BaSrRuO4 (I4mm), biaxial ε∥ = -1.5%, (001) plane | SevenNet-0 (machine-learned potential) | energy difference ΔE with respect to the unstrained lattice: 3.030 meV atom⁻¹ | average in-plane stress (σxx + σyy)/2 (tensile > 0): -2.260 GPa
wurtzite CdO, biaxial ε∥ = +1%, (11-20) plane | PET-OMat-S (machine-learned potential) | energy difference ΔE with respect to the unstrained lattice: 1.054 meV atom⁻¹ | average in-plane stress (σxx + σyy)/2 (tensile > 0): 1.016 GPa
NbAs (I41md), biaxial ε∥ = +2.4%, (001) plane | CHGNet 0.3.0 (machine-learned potential) | energy difference ΔE with respect to the unstrained lattice: 7.431 meV atom⁻¹ | average in-plane stress (σxx + σyy)/2 (tensile > 0): 2.576 GPa
PtNi3Si4 (Pm), biaxial ε∥ = +1%, (001) plane | GFN1-xTB (tight binding) (remark: doubtful: it relaxed to a cell whose proportions differ from the given one's by over 8%) | energy difference ΔE with respect to the unstrained lattice: 0.748 meV atom⁻¹ | average in-plane stress (σxx + σyy)/2 (tensile > 0): 0.914 GPa
GeSiS2Se2 (C2), +1% uniaxial strain along [001] | PET-OMat-S (machine-learned potential) | energy difference ΔE with respect to the unstrained lattice: 0.206 meV atom⁻¹ | uniaxial stress (+ tensile, − compressive): 0.248 GPa
Li2AuAgSn2 (P-6m2), biaxial ε∥ = +2%, (0001) plane | PET-OMAD-S (machine-learned potential) | energy difference ΔE with respect to the unstrained lattice: 7.288 meV atom⁻¹ | average in-plane stress (σxx + σyy)/2 (tensile > 0): 2.900 GPa
Pb3ZrTi2O9 (Pmm2), under biaxial strain of +2% in the (001) plane, other dimensions fixed | PET-MAD-S 1.6 (machine-learned potential) | energy difference ΔE with respect to the unstrained lattice: 9.921 meV atom⁻¹ | average in-plane stress (σxx + σyy)/2 (tensile > 0): 5.612 GPa
In4AlP2Sb3 (Imm2), +0.5% biaxial strain in the (001) plane | r2SCAN | energy difference ΔE with respect to the unstrained lattice: 0.365 meV atom⁻¹ | average in-plane stress (σxx + σyy)/2 (tensile > 0): 0.390 GPa
MnFe2Ni9 (P-3m1), biaxial ε∥ = -0.75%, (0001) plane | MEAM (force field) | energy difference ΔE with respect to the unstrained lattice: 1.436 meV atom⁻¹ | average in-plane stress (σxx + σyy)/2 (tensile > 0): -2.784 GPa
CoNi2Cu (P4mm), -3% biaxial strain in the (001) plane | EAM (force field) | energy difference ΔE with respect to the unstrained lattice: 14.09 meV atom⁻¹ | average in-plane stress (σxx + σyy)/2 (tensile > 0): -7.176 GPa
In3AlN4 (R3m), -0.8% biaxial strain in the (0001) plane | PBE | energy difference ΔE with respect to the unstrained lattice: 1.729 meV atom⁻¹ | average in-plane stress (σxx + σyy)/2 (tensile > 0): -2.235 GPa
tetragonal PbTiO3 (P4mm), -3.6% biaxial strain in the (001) plane | PBE (remark: doubtful: it relaxed to a cell whose proportions differ from the given one's by over 8%) | energy difference ΔE with respect to the unstrained lattice: 20.62 meV atom⁻¹ | average in-plane stress (σxx + σyy)/2 (tensile > 0): -6.660 GPa
CuAu-ordered Ga2AsSb (P-4m2), +3% biaxial strain in the (001) plane | PBE+D3(BJ) | energy difference ΔE with respect to the unstrained lattice: 13.17 meV atom⁻¹ | average in-plane stress (σxx + σyy)/2 (tensile > 0): 2.454 GPa
Ir2Co3 (Immm), -1.5% biaxial strain in the (001) plane | CHGNet 0.3.0 (machine-learned potential) | energy difference ΔE with respect to the unstrained lattice: 5.709 meV atom⁻¹ | average in-plane stress (σxx + σyy)/2 (tensile > 0): -4.812 GPa
Pb2SSe (R-3m), [1-100]–[0001] shear strain: +1.5% | RPBE | energy difference ΔE with respect to the unstrained lattice: 0.815 meV atom⁻¹ | shear stress τ: 0.587 GPa
hexagonal Gd2O3 (P-3m1), under uniaxial strain of -4.5% in the [1-100] direction | SevenNet-0 (machine-learned potential) | energy difference ΔE with respect to the unstrained lattice: 9.510 meV atom⁻¹ | uniaxial stress (+ tensile, − compressive): -4.862 GPa
α-CaH2, under biaxial strain of -2.4% in the (010) plane, other dimensions fixed | PET-OMat-S (machine-learned potential) | energy difference ΔE with respect to the unstrained lattice: 5.101 meV atom⁻¹ | average in-plane stress (σxx + σyy)/2 (tensile > 0): -2.983 GPa
TaWSe4 (C2/m), biaxial ε∥ = -1.5%, (100) plane | PBE+D3(BJ) | energy difference ΔE with respect to the unstrained lattice: 6.639 meV atom⁻¹ | average in-plane stress (σxx + σyy)/2 (tensile > 0): -3.405 GPa
MgZnF4 (Cmmm), +4.5% shear strain between [010] and [001] | LDA | energy difference ΔE with respect to the unstrained lattice: 2.960 meV atom⁻¹ | shear stress τ: 1.969 GPa
MnFe2Ni3 (P2/m), +2% biaxial strain in the (001) plane | MACE-MPA-0 (machine-learned potential) | energy difference ΔE with respect to the unstrained lattice: 9.492 meV atom⁻¹ | average in-plane stress (σxx + σyy)/2 (tensile > 0): 6.275 GPa
InOBr (Pmmn), +4.5% strain along the [010] axis, no transverse cell relaxation | PET-OMat-S+D3(BJ) (machine-learned potential) | energy difference ΔE with respect to the unstrained lattice: 12.46 meV atom⁻¹ | uniaxial stress (+ tensile, − compressive): 3.859 GPa
MgMnZnN3 (Cc), biaxial ε∥ = -2.4%, (100) plane | PET-OMat-S (machine-learned potential) | energy difference ΔE with respect to the unstrained lattice: 9.180 meV atom⁻¹ | average in-plane stress (σxx + σyy)/2 (tensile > 0): -5.148 GPa
B11 ZrAg (P4/nmm), biaxial ε∥ = -1.5%, (100) plane | EAM (force field) | energy difference ΔE with respect to the unstrained lattice: 0.732 meV atom⁻¹ | average in-plane stress (σxx + σyy)/2 (tensile > 0): -0.337 GPa
8H-ZnS, under uniaxial strain of +2% in the [0001] direction | SevenNet-l3i5 (machine-learned potential) | energy difference ΔE with respect to the unstrained lattice: 2.621 meV atom⁻¹ | uniaxial stress (+ tensile, − compressive): 2.082 GPa